Computed values

Q: What does r2SCAN give for the point defect Ni(Ta) in LiNbO3-type LiTaO₃ (1 in every 8 substituted)?
A: The lattice constant a is 5.107 Å, the lattice constant c is 13.65 Å, the mean distance from the doped site to its 6 nearest neighbours is 1.901 Å and the change in volume per atom is -2.204 %.

Task: estimate the vdW-DF-cx result for a (001)-oriented surface of tetragonal Nb₂Cu intermetallic (space group P4/nmm) (9.0 Å slab).
Answer: work function 3.05 eV

Task: estimate the mBEEF result for the neutral point defect Heᵢ in orthorhombic barium platinum arsenide (Ba₃PtAs₄) (space group Immm) (40-atom simulation cell, with respect to the elemental phases) (remark: doubtful: it includes the strain energy of another functional's geometry).
Answer: defect formation energy 0.30 eV

Q: What does HISS give for a (101)-oriented surface of tetragonal zirconium titanium oxide (Zr₂TiO₆) (space group P4₂/mnm) (8.5 Å slab)?
A: The ionization potential is 9.51 eV.

Q: What does HSE06 give for the point defect Ba(K) in a sheet of KOsOBr₄ (1 in every 4 substituted) (remark: doubtful: the cells may be in different spin or electronic states, so their differences needn't come from the stated change)?
A: The net spin moment of the cell is 0.004 μB.

Task: estimate the PET-OMAD-S (machine-learned potential) result for the neutral point defect Vac(Ti) in cubic titanium germanide (Ti₃Ge) (space group Pm3̄n) (32-atom simulation cell, Ge-rich chemical potentials).
Answer: defect formation energy 0.90 eV

Q: What does r2SCAN give for a (110)-oriented surface of tetragonal HfZrCSi (space group P4/mmm) (7.5 Å slab)?
A: The calculated band gap is 0.00 eV.

Q: What does r2SCAN give for tetragonal magnesium lanthanum germanide (Mg₃La₄Ge) (space group P4/mmm)?
A: The lattice constant a is 3.994 Å, the lattice constant c is 15.14 Å, the density is 4.820 g/cm³, the mean distance to the nearest neighbour is 3.308 Å and the shortest distance between two atoms is 3.056 Å.

Q: What does r2SCAN give for a neutral N vacancy (site 4 of 7) in HfZr4Nb2N7 (space group Cm) (42-atom cell, from the pure elements)?
A: The defect formation energy is 2.44 eV.

Task: estimate the PBEsol result for the neutral point defect Mg(Pd) in tetragonal SrMg₄Pd₂ intermetallic (space group P4₂/mnm) (28-atom simulation cell, with respect to the elemental phases).
Answer: defect formation energy 1.85 eV

Q: What does HSE06 give for the neutral point defect Au(Zn) in tetragonal Y₄Au₃Zn intermetallic (space group P4/mmm) (32-atom simulation cell, with respect to the elemental phases) (remark: doubtful: it includes the strain energy of another functional's geometry)?
A: The defect formation energy is -0.87 eV.

Task: estimate the r²SCAN+SOC result for the neutral point defect Sb(Y) in tetragonal Y₂Sc₂CSb₂ (space group I4/mmm) (35-atom simulation cell, with respect to the elemental phases) (remark: doubtful: it includes the strain energy of another functional's geometry).
Answer: defect formation energy 3.38 eV

Q: What does rev-vdW-DF2 give for triclinic Sn₂Ge₅Si (space group P1)?
A: The density of states within about 0.4 eV of the Fermi level is 0.082 states/eV per atom.

Task: estimate the HLE16 result for the point defect Pd(Ta) in M-YTaO₄ (1 in every 4 substituted).
Answer: net spin moment of the cell 1 μB and largest spin moment on one atom 0.277 μB

Task: estimate the r2SCAN result for tetragonal sodium gallium aluminum oxide (Na₂GaAlO₄) (space group I4̄).
Answer: energy of formation -2.47 eV per atom

Task: estimate the PBEsol result for a (110)-oriented surface of cubic Cr₂FeAl intermetallic (space group F4̄3m) (4.0 Å slab) (remark: doubtful).
Answer: density of states within about 0.2 eV of the Fermi level 0.938 states/eV per atom, spin polarisation near the Fermi level -14.35 % and largest spin moment on one atom 2.086 μB

Task: estimate the r2SCAN result for the point defect Fe(Pt) in L12 PtNi₃ (space group Pm3̄m) (1 in every 8 substituted).
Answer: substitution energy -0.02 eV

Task: estimate the r2SCAN result for a (101)-oriented surface of tetragonal niobium sulfide (Nb₅S₄) (space group I4/m) (9.3 Å slab).
Answer: surface energy 1.51 J/m²

Task: estimate the optB88-vdW result for a (112̄0)-oriented surface of rhombohedral PtAuAg₂ intermetallic (space group R3̄m) (4.2 Å slab).
Answer: work function 4.70 eV

Task: estimate the r2SCAN result for the point defect Mg(Ag) in tetragonal BaAgBi intermetallic (space group P4/nmm) (1 in every 8 substituted).
Answer: calculated gap between filled and empty levels 0.000 eV

Q: What does HSE06 give for a (100)-oriented surface of orthorhombic Mg₂ZnSSe₂ (space group Cmc2₁) (6.2 Å slab)?
A: The surface energy is 0.52 J/m².

Q: What does PBEsol give for orthorhombic iron cobalt boride (FeCo₂B) (space group Pna2₁)?
A: The density of states within about 0.4 eV of the Fermi level is 0.968 states/eV per atom, the spin polarisation near the Fermi level is -38.04 %, the largest spin moment on one atom is 2.034 μB and the energy of mixing from Fe3B and Co3B in the Pnma structure is -6.260 meV/atom.

Q: What does r²SCAN+SOC give for Fe substituting for In in rock-salt InP (space group Fm-3m) (12.5% Fe)?
A: The density of states within about 0.4 eV of the Fermi level is 0.515 states/eV per atom, the net spin moment of the cell is 3.555 μB, the largest spin moment on one atom is 3.321 μB and the largest orbital moment on one atom, in size is 0.054 μB.

Q: What does r2SCAN give for a (110)-oriented surface of monoclinic ZnGa₄Al₅ intermetallic (space group P2/m) (8.1 Å slab)?
A: The surface energy is 0.74 J/m².

Task: estimate the HSE06 result for a (110)-oriented surface of tetragonal YHf₄Co₅ intermetallic (space group P4/mmm) (8.9 Å slab) (remark: doubtful).
Answer: work function 3.98 eV

Q: What does optB88-vdW give for tetragonal BaScZn₂ intermetallic (space group P4/mmm)?
A: The density of states within about 0.2 eV of the Fermi level is 0.777 states/eV per atom and the mean Fermi velocity is 4.126 10⁵ m/s.

Q: What does r2SCAN give for the neutral point defect Pb(Sr) in monoclinic SrPb₂O₂Cl₂ (space group C2/m) (28-atom simulation cell, with respect to the elemental phases) (remark: doubtful: it includes the strain energy of another functional's geometry)?
A: The defect formation energy is 4.23 eV.

Q: What does PBEsol give for the point defect Ta(Hf) (next to 2 C and 1 N) in orthorhombic Hf₄CN (space group Cmmm) (1 in every 16 substituted)?
A: The substitution energy is 0.24 eV.

Task: estimate the HSE06 result for a (010)-oriented surface of orthorhombic Mg₂CdS₂Se (space group Cmc2₁) (7.1 Å slab).
Answer: calculated smallest direct gap 3.500 eV

Task: estimate the HSEsol result for the (010) surface of Sn5HgSe6 (space group C2/m) (12.5 Å film) (remark: doubtful: this k-mesh is coarse for a metal).
Answer: electron affinity 3.86 eV

Q: What does HSEsol+SOC give for a (110)-oriented surface of monoclinic osmium ruthenium phosphide (OsRuP₄) (space group P2/m) (5.0 Å slab) (remark: doubtful: it includes the strain energy of another functional's geometry)?
A: The surface energy is 1.29 J/m².

Q: What does MGGAC give for orthorhombic Ag₂MnSbSe₄ (space group Pmn2₁)?
A: The density of states within about 0.4 eV of the Fermi level is 0.264 states/eV per atom, the spin polarisation near the Fermi level is 66.51 % and the largest spin moment on one atom is 4.117 μB.